First-principles data

(10-10) IrTiP surface (No. 189), 10.7 Å film by vdW-DF2 -> workfunction 4.32 eV
(110) In4AgMg5 surface (No. 123), 6.9 Å film by r²SCAN -> workfunction 3.99 eV